Computed values

compound & symmetry & system & functional & remark & result \\
\hline
cubic TiPd$_{2}$In & Fm-3m & - & LAK & - & density of electronic states g(E) within roughly 0.2 eV on either side of the Fermi level 0.823 states/eV per atom; average electron speed at the Fermi level 3.163 10⁵ m/s \\
Ba2AlBiO6 & Fm-3m & - & DFT-HSE06 & doubtful & directional harmonic mean hole mass ⟨1/m$_{h}$*⟩⁻¹ 0.970 m₀ \\
monoclinic MgCd$_{3}$STe$_{3}$ & Pm & - & MACE-MPA-0 (machine-learned potential) & - & min. optical phonon freq. at Γ (imag. as negative) 28.48 1/cm \\
trigonal SnGeSi & P-3m1 & +1.5% biaxial strain in the (0001) plane & HSEsol & - & theoretical band gap E$_{g}$ 0.00 eV \\
TiCoAgCu & P4mm & at 4 GPa & HSEsol & - & density of electronic states g(E) within roughly 0.2 eV on either side of the Fermi level 0.699 states/eV per atom; average electron speed at the Fermi level 2.724 10⁵ m/s \\
scheelite LuNbO$_{4}$ & - & - & DFT-PBEsol & - & ⟨ε$_{∞}$⟩ 5.042; mean long-wavelength refractive index 2.245; Δn (n$_{e}$ − n$_{o}$) -0.078 \\
orthorhombic CsRbLi$_{2}$Hg$_{2}$Se$_{4}$ & Cmm2 & on the lattice of CsRbLi2Hg2Te4 & evGW0@PBEsol & - & theoretical direct band gap 3.478 eV \\
rhombohedral Hf$_{2}$CAl & R3m & - & DFT-PBEsol & - & intrinsic resistivity at 300 K 16.6 μΩ-cm \\
TaTiRu4Rh2 & P4/mmm & - & PET-OMat-S (machine-learned potential) & - & bulk modulus K 246 GPa \\
Lu2OSeF2 & R-3m & - & SevenNet-l3i5 (machine-learned potential) & - & formation energy from the elements -3.37 eV/atom \\
triclinic Ca$_{4}$AsP$_{11}$ & P1 & - & DFT-r2SCAN & - & min. optical phonon freq. at Γ (imag. as negative) 60.97 1/cm; ⟨ε$_{∞}$⟩ 9.271; mean long-wavelength refractive index 3.045 \\
orthorhombic Ge$_{2}$ZrTiO$_{8}$ & Cmm2 & on the lattice of Hf2ZrTiO8 & DFT-HSE06 & - & theoretical direct band gap 3.306 eV \\